DFT results

Within harmonic transition-state theory on RPBE//rev-vdW-DF2, the reaction SiH2I* → SiH2* + I* on Mo(111) (remark: no saddle, as the path falls straight to the products; a reactant or product has no intact minimum) is found to have a log10 k_b (s⁻¹ per site, unit coverages) at 300 °C of 0.6.